Calculated properties

Within PET-OMAD-S (machine-learned potential), Ga2GeSe (I-42d, tetragonal) (remark: without LO-TO splitting) is found to have a highest phonon wavenumber at q = 0 (without LO–TO splitting) of 287 1/cm.
Within DFT-PBEsol, InAu2Mg3 (P4/mmm, tetragonal) (remark: without LO-TO splitting) is found to have a highest phonon wavenumber at q = 0 (without LO–TO splitting) of 264 1/cm.
RhIr2Fe (I-4m2, tetragonal) was studied in PET-OMat-S (machine-learned potential) (remark: without LO-TO splitting), where its highest phonon wavenumber at q = 0 (without LO–TO splitting) equals 218 1/cm.
NaF3 (R-3m, rhombohedral) was studied in SevenNet-l3i5 (machine-learned potential) (remark: without LO-TO splitting), where its highest phonon wavenumber at q = 0 (without LO–TO splitting) equals 646 1/cm.